Calculated properties

Q: What does HSE06-D3(BJ) on r²SCAN+rVV10 geometries give for the GaS/GaS bilayer at 0° twist with its top layer translated halfway from AbbA BccB to AbbA CaaC registry (under a normal load of 8 GPa, stacking sequence read from the bottom, uppercase = anion) (remark: not checked against measurements; sensitive to the layer spacing, which this method didn't relax)?
A: The stacking energy (enthalpy) relative to AbbA BccB is 78.30 meV per unit cell.